Calculated properties

Formula & Space group & Functional & Remark & Energy of mixing from Ba2Se3 and Ba2S3 in the P-1 structure [meV/atom] \\
\hline
Ba$_2$SeS$_2$ & C2/m, No. 12 & PET-OMat-S (machine-learned potential) & doubtful: the cell and its end members may not have kept one structure & -35.44 \\
Ba$_2$Se$_2$S & P$\bar{1}$, No. 2 & hybrid DFT (HSE06) & doubtful: it includes the strain energy of another functional's geometry & 31.70 \\